Ge_2O≡Ge• dangling bond with added SH, near the HfO₂/Ge(001) interface, 0.3 Å from the bottom HfO₂/Ge(001) interface (interface 2), on the Ge side
functional: TASK
remark: one site in one model; one charge is only metastable; a lower structure may be missing; the passivant also bonds to other atoms; a nearby site is lower; a lower state of another sort isn't counted; the same calculation in HSE06 missed its lab check
trap energy ET − EV for the +2/0 transition, referenced to the Ge valence band: -0.21 eV

O vacancy close to the Ge(001)/Al₂O₃ interface, bottom Ge(001)/a-Al₂O₃ interface #2, 6.0 Å into the a-Al₂O₃, site bonded to 3 Al
functional: TASK
remark: one site in one model; one charge is only metastable; includes a wider rearrangement of the stack; not converged with the cell's size; a lower structure may be missing; the same calculation in HSE06 missed its lab check
trap energy ET − EV for the +2/+1 transition, referenced to the Ge valence band: 1.24 eV